DFT results

[RPBE] O diffusion in bulk hcp Ti (remark: the same calculation in r2SCAN missed its lab check): diffusion barrier of interstitial O = 1.93 eV
[RPBE] O diffusion along the coincidence interface of Rh(111) with N-terminated wurtzite AlN(000-1), matched at 4:3 surface cells, rotated by 30°, AlN strained by -0.1% and -0.1% (remark: the same calculation in r2SCAN missed its lab check; an idealized interface; metastable, as the host can rebuild around the defect): interstitial O migration energy along [-101] = 0.93 eV, interstitial O migration energy along [1-21] = 0.93 eV
[r2SCAN] O diffusion along the coincidence interface of Rh(111) with N-terminated TiN(111), matched at 16:13 surface cells, rotated by 13.9°, TiN strained by -0.4% and -0.4% (remark: this method missed its lab check; an idealized interface; metastable, as the host can rebuild around the defect): interstitial O migration energy along [-101] = 1.21 eV, interstitial O migration energy along [1-21] = 1.21 eV
[PBEsol] diffusion of O in the plane of the coincidence interface of Ir(111) with Si-terminated 3C-SiC(111), commensurate 4:3 interface supercell, rotated 30°, SiC strained 1.9%/1.9% (remark: the same calculation in r2SCAN missed its lab check; an idealized interface): interstitial O migration energy along [-101] = 1.69 eV, interstitial O migration energy along [1-21] = 1.69 eV